Calculated properties

α-quartz GeO2 (space group P3121), Al on Ge's site next to Hf on Ge's site, charge 0, spin 1/2, about C1 symmetry, nucleus: Ge with 4 O at 1.73 to 1.75 Å, 3.62 Å from the atom with the most spin by r2SCAN on HSE06 geometries (remark: HSE06, which gave the structure, may spread the hole too far; the sign means little, as η is near 1) → ⁷³Ge NQCC (eQV_zz/h) 10.7 MHz